Computed values

Compound; System; Method; Remark; ¹⁴N NQCC [MHz]; Electric field gradient asymmetry parameter
AlN; yttrium–vacancy complex (YAl–VN), charge +2, spin 1/2, about Cs symmetry, nucleus: N with 4 Al at 1.82 to 1.91 Å, 1.82 Å from the atom with the most spin, mean of 2 alike; HSE06; the sign means little, as η is near 1; -0.19; 0.98